First-principles data

## monoclinic In<sub>2</sub>LaBa<sub>2</sub>Sb<sub>4</sub> in No. 12
r2SCAN+rVV10 results
real part of the dielectric function at 633 nm: 12
imaginary part of the relative permittivity at 633 nm: 9.7